Computed values

When a Cr dopant on an Al site in α-aluminum(III) oxide (μ$_{tot}$(q = +1) = 2 μB, μ$_{tot}$(q = 0) = 3 μB) is calculated with r²SCAN (remark: such energies were too low in their lab check), the vertical luminescence energy for conduction-band electron capture, initial defect charge +1 is 4.98 eV, the vertical excitation energy from the defect level to the CBM, initial charge state 0 is 7.04 eV, the vertical emission energy for radiative hole capture at charge state 0 is 0.11 eV and the vertical valence-band-to-defect transition energy, initial charge +1 is 2.17 eV. We ran r²SCAN+rVV10 on the reaction Hf(NEtMe)4 → Hf(NEtMe)3* + NEtMe* (Hf(NEtMe)4 = tetrakis(ethylmethylamido)hafnium) at a full inhibitor layer of butylphosphonic acid (bound by BuPO3H2 → PC4H10O3* + ½ H2; 5.7 per nm²), less one molecule per cell, on bare Ru(0001) (1.57 nm² cell) (remark: not checked against measurements; a surface atom is drawn up, over an unknown barrier; from a constrained structure, not a true saddle; the reference layer relaxed to a lower form) and found that its ΔE‡ relative to the separated reactants is 6.10 eV, its surface reaction barrier starting from the adsorbed state is 6.78 eV and its shift of the transition-state energy by the inhibitor, inhibited less uninhibited surface, each at its best site is 9.18 eV. When an O atom (bonded to 1 In, 1 Ga and 2 Zn; 3.28 Å from the defect) at an O vacancy holding two H (charge +2; as one H on metal and a hydroxyl; the missing O was bonded to 2 In and 1 Ga; nearest metals Ga at 1.8 Å, In at 2.1 Å, In at 3.0 Å, Ga at 3.7 Å and Ga at 3.7 Å) in amorphous InGaZnO4 is calculated with r²SCAN (remark: not checked against measurements; a learned potential made the glass; without the cell's charged background, about 0.2 eV higher per unit of positive charge; with the core hole its sign may differ), the O 1s XPS binding energy shift (initial-state approximation) referenced to the mean of all O sites in the defect-free film is 0.18 eV and the initial-state ΔBE(O 1s) vs. the same atom without the defect is 0.40 eV. When the unimolecular decomposition of the free AlH$_2$(OSiH$_3$) cation to H + AlH(OSiH$_3$)⁺ is calculated with ωB97M-V//ωB97X-D3(BJ) (remark: not checked against measurements), the ΔE of dissociation at 0 K is 0.19 eV. When the recoil ejection of SiF from the surface of β-Si3N4(0001) with 6.0 F and 6.0 NH per nm² (kick 25° from the outward normal at a random open azimuth to the group SiF as a whole, which has 3 Si-N bonds to the surface and whose Si lies 1.28 Å below the highest atom, 1.50 nm² cell at 0 K, one trajectory after a recoil of 21.89 eV) is calculated with r²SCAN molecular dynamics, the peak force opposing SiF ejection is 8.12 eV/Å, the SiF displacement along the outward normal at peak force is 1.07 Å, the ejection angle from the surface normal as the SiF clears the surface is 68 °, the lateral KE of the ejected SiF as it comes clear is 2.60 eV, the internal (rotational + vibrational) kinetic energy of the ejected SiF as it comes clear is 0.38 eV and the slab KE as the SiF fragment clears the surface is 3.24 eV. We ran CCSD(T)//ωB97X-D3(BJ) on the gas-phase dissociation NFBr2 → NFBr + Br (remark: not checked against measurements) and found that its bond dissociation energy (BDE) at 0 K is 1.15 eV. We ran r²SCAN on an interstitial Cu atom in hydrogenated amorphous carbon (a-C:H) containing 36 at.% H (q = 0 e, averaged over the simulation cells) (remark: not checked against measurements; the glass is a bond-switching model) and found that its migration barrier over 10 Å from the lowest-energy site is 1.90 eV. When a N dopant on an O site in ordered Hf$_{0.5}$Zr$_{0.5}$O$_2$ [P-1] (ordered alloy, Wyckoff position 2i with 1 Hf, 2 Zr and 1 O neighbors at an average distance of 2.20 Å) is calculated with r²SCAN with HSE06 band edges (remark: the host's gap may be too narrow; this method missed its lab check), the E(0/+2) - E$_{VBM}$ is 1.70 eV, the E$_{CBM}$ - E(0/+2) is 3.68 eV, the E(−1/0) - E$_{VBM}$ is 2.05 eV and the E$_{CBM}$ - E(−1/0) is 3.33 eV. When the cleavage of the Si–Si bond in the Si cluster model SiH(SiH$_3$)$_2$-SiH$_3$ by aqueous HF$_2$⁻ (1 M etchant, 3 more waters treated explicitly, associative channel) is calculated with B3LYP-D4/C-PCM (remark: this method missed its lab check), the ΔG at 25 °C from the lower to the upper of the two points defining the ωB97M-V barrier is 132.7 kJ/mol. When a Ga atom (neighbours O at 1.80, 1.83 and 1.84 Å; nearest metal Ga at 2.60 Å; 1.94 Å from the defect) at an O vacancy (charge +1; the missing O was bonded to 3 Ga; nearest metals Ga at 1.6 Å, Ga at 1.9 Å, Ga at 2.7 Å, Zn at 3.2 Å and Zn at 3.2 Å) in amorphous Ga-Zn oxide (Ga:Zn = 1:1) is calculated with HSE06 on r²SCAN geometries (remark: a learned potential made the glass; this form is never the stable one in HSE06), the local s spin magnetization inside the PAW sphere is 0.041 electrons, the l = 1 projected spin population in the atom's PAW augmentation sphere is 0.087 electrons and the local d spin magnetization in the PAW sphere is 0.018 electrons. When interstitial Ta in 4H-SiC [P63mc] (4H polytype, charge 0, spin 1/2, about C3v symmetry, nucleus: C with 4 Si at 1.86 to 1.88 Å, 3.72 Å from the atom with the most spin, mean of 3 alike) is calculated with r²SCAN on HSE06 geometries (remark: in a test radical the isotropic part was over 25% off the all-electron value), the isotropic ¹³C hyperfine coupling constant is 10.4 MHz and the axial component b of the carbon-13 hyperfine tensor (A∥ = a + 2b) is 0.57 MHz. We ran scalar-relativistic r²SCAN on an isolated neutral Ge–Se atom pair (lowest-energy spin-unrestricted solution found) and found that its number of spin-up minus spin-down electrons with the atoms 0.6 Å apart is 2, its number of spin-up minus spin-down electrons with the atoms 0.7 Å apart is 0.00, its number of spin-up minus spin-down electrons with the atoms 0.8 Å apart is 0.00, its number of spin-up minus spin-down electrons with the atoms 0.9 Å apart is 0.00, its number of spin-up minus spin-down electrons with the atoms 1 Å apart is 0.00 and its number of spin-up minus spin-down electrons with the atoms 1.1 Å apart is 0.00. When the reaction MoOCl4 → MoOCl4* (with its Mo=O added across a bond of the surface's Si, which opens) on amorphous SiO2 with 4.1 Si-CH3 per nm² (1.45 nm² cell, gas at 10 Pa) is calculated with transition-state theory on rev-vdW-DF2//r²SCAN+rVV10 (remark: this method missed its lab check on sticking probabilities; an unconfirmed saddle; may include the release of crowding strain; one patch of a glass that a learned potential made; the slab may have a lower form; with estimated vibrations), the Arrhenius activation energy for reaction from the adsorbed state (250 °C) is 1.44 eV, the common logarithm of the forward reaction rate coefficient (per second, from the adsorbed state) at 250 °C is -1.2, the log10(k$_{rev}$/s⁻¹) at 250 °C is 8.4 and the log10 of the site-normalised forward rate (s⁻¹) at 250 °C, reverse step neglected is -10.0. We ran HSE06 on r²SCAN+rVV10 geometries on Pca2₁ ZrO$_2$ with Ca on 3.12% and Ta on 6.25% of the cation sites (fully relaxed, one Zr$_{29}$Ta$_2$CaO$_{64}$ SQS, lowest unconstrained polarization switching pathway found for 32 f.u.) and found that its calculated energy band gap (at the transition state) is 5.47 eV. We ran DD-RSH-CAM on a C interstitial defect in zincblende aluminium arsenide and found that its nearest-neighbour C–As distance, charge state +2 is 1.76 Å, its nearest-neighbour C–As distance, charge state +1 is 1.80 Å, its nearest-neighbour C–As distance, charge state 0 is 1.85 Å, its nearest-neighbour C–Al distance, charge state -1 is 1.95 Å and its nearest-neighbour C–Al distance, charge state -2 is 1.91 Å. We ran B2GP-PLYP-D3(BJ)//ωB97X-D3(BJ) on the dissociative attachment of a free electron to MoO$_2$Br$_2$ (gas phase, products MoOBr$_2$⁻ and O) (remark: not checked against measurements) and found that its E$_{th}$ (thermochemical, 0 K) is 4.28 eV.